{"compound": "vacant As site near the boundary between Al2O3 and In0.5Ga0.5As(110)", "system": "distance into In0.5Ga0.5As from interface 1 of 7.1 Å, interface 1 being the upper (110) face of In0.5Ga0.5As against Al2O3, neighbours 2 Ga + 2 In", "method": "DFT-HSE06", "remark": "one site in one model; a metastable level; this method missed its lab check", "transition level above valence band of In0.5Ga0.5As (0/-1) [eV]": 0.45, "transition level below conduction band of In0.5Ga0.5As (0/-1) [eV]": 0.07, "transition level above valence band of amorphous Al2O3 (0/-1) [eV]": 4.48, "transition level below conduction band of amorphous Al2O3 (0/-1) [eV]": 0.95}